When Mo₆Ag (010) (Fmmm) (6.6 Å slab) is calculated with BEEF-vdW, the density of states within about 0.2 eV of the Fermi level is 0.986 states/eV per atom.
When HfTiCu₃ (100) (P4/nmm) (7.9 Å slab) is calculated with r²SCAN, the density of states within about 0.2 eV of the Fermi level is 0.662 states/eV per atom.
When RhCu₅ (101̄0) (R32) (5.1 Å slab) is calculated with HSE12, the density of states within about 0.2 eV of the Fermi level is 0.241 states/eV per atom.
We ran r²SCAN on ordered AlAs₀.₅Sb₀.₅ (010) (R3̄m) (9.5 Å slab) (remark: doubtful) and found that its density of states within about 0.2 eV of the Fermi level is 0.379 states/eV per atom.
We ran WC on Pd₅Se (C2/m) and found that its density of states within about 0.2 eV of the Fermi level is 0.770 states/eV per atom.
We ran PBEsol on Nb₃Ru (Cmcm) and found that its density of states within about 0.2 eV of the Fermi level is 0.610 states/eV per atom.
When CsRbO₂Cl (010) (Cm) (4.9 Å slab) is calculated with LDA, the density of states within about 0.2 eV of the Fermi level is 2.034 states/eV per atom.
When Sr₃RuC₄ (010) (C2/m) (7.5 Å slab) is calculated with HSE06, the density of states within about 0.2 eV of the Fermi level is 0.279 states/eV per atom.
We ran PBEsol on Zn₂Al₇ (101̄0) (P3̄1m) (12.7 Å slab) and found that its density of states within about 0.2 eV of the Fermi level is 0.453 states/eV per atom.
We ran SG4 on RuIr₃ (101̄0) (P6₃/mmc) (9.4 Å slab) and found that its density of states within about 0.2 eV of the Fermi level is 1.356 states/eV per atom.
When HfTa₂NbC₄ (112̄0) (R3m) (4.8 Å slab) is calculated with LDA, the density of states within about 0.2 eV of the Fermi level is 0.632 states/eV per atom.
When Mg₂YGa₄ (100) (C2/c) (8.1 Å slab) is calculated with LDA, the density of states within about 0.2 eV of the Fermi level is 0.620 states/eV per atom.